Calculations on the reaction [C5H5N]* + Ru(dmbd)(CO)3 → [C5H5N]Ru(dmbd)(CO)2* + CO (Ru(dmbd)(CO)3 = tricarbonyl(2,3-dimethylbutadiene)ruthenium) at a full inhibitor layer of pyridine (bound by pyridine → pyridine*; 2.5 per nm²) on clean (0001) facet of Ru (1.57 nm² of surface per supercell) with r2SCAN+rVV10 (remark: not checked against measurements) yield a reaction energy from the separated reactants to the adsorbed products of 0.56 eV and an overall energy change of reaction from isolated reactants to isolated products of 0.79 eV.

Calculations on *CH3CHCH2 → *CH3CHCH + *H over Mo(321) with RPBE//rev-vdW-DF2 (remark: not checked against measurements) yield a ΔE of reaction with adsorbates at infinite separation of -0.15 eV.

Calculations on *CH3CH2CHC → *CH2CH2CHC + *H over Ir(211) with RPBE//rev-vdW-DF2 (remark: not checked against measurements) yield a ΔE of reaction with adsorbates at infinite separation of -0.01 eV.

With ωB97M-V//r2SCAN+rVV10, we obtain for the reaction CF3COOH → O2CCF3* + H* (opening one of the surface's Si-O bonds) on methylated amorphous SiO2 as a model for SiOCH, with 2.8 Si–CH3 nm⁻² and 1.4 OH nm⁻² (1.45 nm² of surface per supercell) (remark: not checked against measurements; one patch of a glass that a learned potential made; the slab may have a lower form) a reaction energy from the separated reactants to the adsorbed products of 0.14 eV.

With rev-vdW-DF2, we obtain for the reaction CH3CH2CH* → CH3CH2C* + H* on Si-terminated C49-TiSi2(021) (axes a < c < b) (remark: not checked against measurements) a ΔE of reaction with adsorbates at infinite separation of -0.31 eV.

Calculations on MoO2Cl* → MoO2* + Cl* on the Mo/N-terminated β-Mo2N(001) surface with RPBE//rev-vdW-DF2 (remark: this method puts whole depositions too far uphill) yield a ΔE of reaction with adsorbates at infinite separation of -0.26 eV.

Calculations on the reaction C4H9S* → C4H8 + SH* at a full inhibitor layer of butanethiol (bound by BuSH → C4H9S* + ½ H2; 6.1 per nm²) on clean (111) facet of Cu (1.48 nm² of surface per supercell) with rev-vdW-DF2//r2SCAN+rVV10 (remark: r2SCAN+rVV10 missed its lab check on layers' densities and losses) yield a ΔE_rxn (separated products) of 1.31 eV.

Calculations on the reaction Rh(cod)* → Rh(cyclo[CH2CH2CHCHCH2CHCHCH])* + H* on Rh(111) precovered with 4.0 N per nm² (1.01 nm² cell, cod: 1,5-cyclooctadiene) with optB88-vdW//rev-vdW-DF2 (remark: this method puts whole depositions too far uphill) yield a ΔE of reaction with adsorbates at infinite separation of 0.62 eV.